Calculated properties

cesium potassium silver antimonide (Cs<sub>3</sub>K<sub>2</sub>AgSb<sub>2</sub>) (R-3m); SevenNet-l3i5 (machine-learned potential) (remark: without LO-TO splitting); highest-frequency Γ mode without LO–TO splitting 161 cm⁻¹